{"formula": "CuAuS4Cl2", "sg": "C2", "xc": "r²SCAN+D3(BJ)", "mean Au–neighbor distance (4 nearest neighbors) [Å]": 2.412, "mean Cu–neighbor distance (4 nearest neighbors) [Å]": 2.266}
{"formula": "Na₂AgAuF₈", "sg": "Fmmm", "xc": "r2SCAN", "mean Au–neighbor distance (4 nearest neighbors) [Å]": 1.937}
{"formula": "AgAuCuVTe4", "sg": "P222", "xc": "HSE06", "mean Au–neighbor distance (4 nearest neighbors) [Å]": 2.698}